DFT results

| Compound | Space group | lab value | Theory | Heat of formation [eV/atom] |
|---|---|---|---|---|
| rhombohedral ScMnCoSbO6 | R3 | - | DFT (r2SCAN) | -2.14 |
| La47RuAl16 | I4/mmm | - | DFT (PBEsol) | -0.19 |
| trigonal Al2CaS4 | P-3m1 | - | r2SCAN+rVV10 | -1.53 |
| orthorhombic YB3O6 | Ibam | - | hybrid DFT (HSE06) | -2.87 |
| Ti3O4 | I4/mmm | - | DFT (r2SCAN) | -3.02 |
| orthorhombic CdIBr | Pmmn | - | rev-vdW-DF2 | -0.68 |
| β-FeSi2 | - | formation enthalpy = -81.2 kJ/mol (298 K) | DFT (r2SCAN) | -0.28 |
| tetragonal Cu4SiP11 | P-4 | - | DFT (r2SCAN) | -0.12 |
| tetragonal Be3HgTe4 | P-4m2 | - | r2SCAN+rVV10 | -0.35 |
| orthorhombic PbBe2Hf2Te2 | Cmmm | - | r2SCAN+rVV10 | -0.47 |
| Pb2CdS2F2 | P42/nmc | - | DFT (r2SCAN) | -1.46 |
| monoclinic MgSnO4H2 | C2/m | - | DFT (r2SCAN) | -1.86 |